Within rev-vdW-DF2, OV8 in P42/mnm, no. 136 (remark: not checked against measurements; open d shells are described poorly without a U) is found to have an enthalpy of formation at 298 K from solid V and O2 gas at 1 bar (harmonic approximation) of -0.518 eV atom⁻¹.